Computed values

According to r2SCAN+U, Zn$_{2}$Mn$_{2}$Nb$_{2}$O$_{9}$ (P$\bar{3}$c1, No. 165) (for T = 300 K) has a lattice thermal conductivity along the a axis within a single 100 nm grain of 1.8 W/(m K), an intragranular κ$_{lat}$ along the b axis (grain size 100 nm) of 1.8 W/(m K) and an intragrain lattice thermal conductivity along c for a grain size of 100 nm of 2.0 W/(m K).
According to r2SCAN+U, CuCrF$_{5}$ (C2/c, No. 15) has a mean atomic volume of 12.1 Å³ per atom.